Task: estimate the r2SCAN+U result for ZnNiFe4O8 [R3m].
Answer: 1D u_rms(Zn) at 0 K 0.040 angstrom, 1D u_rms(Ni) at 0 K 0.042 angstrom, 1D u_rms(Fe) at 0 K 0.039 angstrom and 1D u_rms(O) at 0 K 0.053 angstrom

Task: estimate the DFT (r2SCAN) result for AuInS2 [R-3m].
Answer: 1D u_rms(Au) at 0 K 0.042 angstrom, 1D u_rms(In) at 0 K 0.041 angstrom and 1D u_rms(S) at 0 K 0.050 angstrom